First-principles data

SF<sub>6</sub> adsorbed on single-layer MoS<sub>2</sub> without a substrate, molecular adsorption, coverage 0.72 nm⁻² by r2SCAN+rVV10 => shortest nonbonded distance from adsorbate F to surface S 3.36 Å, largest change in S-F bond length on adsorption -0.001 Å